| crystal | space group | case | method | remark | formation energy [eV] |
|---|---|---|---|---|---|
| In2GaTe2Se | I4mm | neutral Se-on-Ga antisite, 30-atom cell, from the pure elements | LDA | doubtful: it includes the strain energy of another functional's geometry | 0.53 |
| MoVS2Se2 | P-6m2 | neutral Mo-on-Se antisite, 24-atom cell, from the pure elements | LDA | doubtful: it includes the strain energy of another functional's geometry | 3.71 |
| Au7 Ba1 Pd5 | C2 | neutral Au monovacancy (VAu) (next to 7 Au, 1 Ba and 6 Pd), supercell size: 26 atoms, reference: pure elements | HSE06 | doubtful: it includes the strain energy of another functional's geometry | 1.01 |
| WPt6Au | P4/mmm | neutral Pt-on-W antisite, 32-atom cell, from the pure elements | HSE06 | doubtful: it includes the strain energy of another functional's geometry | 1.54 |